Compound, Space group, Method, Elastic stiffness c44 [GPa], ν_VRH, Vickers hardness (empirical model) [GPa], Polycrystalline longitudinal sound velocity [km s⁻¹], S-wave velocity of the polycrystalline material [km s⁻¹], Debye temperature (elastic) [K]
InGaAlP3, P3m1, PET-OMAD-S (machine-learned potential), 31.43, 0.289, 5.500, 5.651, 3.079, 365.3